compound; symmetry; functional; formation energy from the elements [eV atom⁻¹]
InAl31N32; P-43m, #215; DFT-r2SCAN; -1.55
Ni4InSb; P-6m2, #187; DFT-r2SCAN; -0.06
SnTa3S6; P63/mcm, #193; DFT-r2SCAN; -1.14
NiSc7Br12; R-3, #148; r²SCAN+rVV10; -1.70
Mg2CdZn2Te5; I-4m2; r²SCAN+rVV10; -0.71
ordered Hg0.25Cd0.75O; Pmn21, #31; DFT-r2SCAN; -0.94
Cu2HgSiSeS3; Cm; DFT-HSE06; -0.50
Mg14AlSb; P-6m2, #187; DFT-r2SCAN; -0.02
Hf2Mn; I4/mcm, #140; r²SCAN+rVV10; 0.01
Zr3CuO; Cmcm, #63; DFT-r2SCAN; -1.28
Ag2SnTe2S; Cmc21, #36; r²SCAN+rVV10; -0.16
ScSn6Te8; R-3, #148; r²SCAN+rVV10; -0.37
Sr3Mg4Si4; Immm, #71; OFR2; -0.40
AuZnGa; F-43m, #216; DFT-r2SCAN; -0.21
CuPN2; I-42d, #122; HSE06+D3; -0.34
pyrite-type MgTe2; Pa-3; r²SCAN+rVV10; -0.72